Computed values

LAK on r²SCAN geometries run on a-In2O3, In atom (bonded to 5 O at 2.08 to 2.24 Å), melt-quench model no. 2, without defects (remark: such values missed their lab check, which had only other elements; a learned potential made the glass) finished: ¹¹⁵In nuclear quadrupole coupling constant (C_Q) = 362 MHz
transition-state theory on RPBE//r²SCAN+rVV10 run on otherwise Cl-covered Si(001)-2×1, reaction AsH3(g) → AsH2* + H* (dissociative adsorption) at the two atoms of one dimer (bare Si and bare Si), 2.36 nm² cell (remark: r2SCAN+rVV10 missed its lab check on barriers) finished: log10 of the reaction rate per free site in s⁻¹ from the gas at 1 Torr and 600 °C = 2.0, log10 of the reaction rate per free site in s⁻¹ from the gas at 1 Torr and 800 °C = 2.1, log10 of the reaction rate per free site in s⁻¹ from the gas at 1 Torr and 1000 °C = 2.2, log10 k (s⁻¹) for barrier crossing from the adsorbed state, 400 °C = 9.4, log10 k (s⁻¹) for barrier crossing from the adsorbed state, 600 °C = 10.2, log10 k (s⁻¹) for barrier crossing from the adsorbed state, 800 °C = 10.7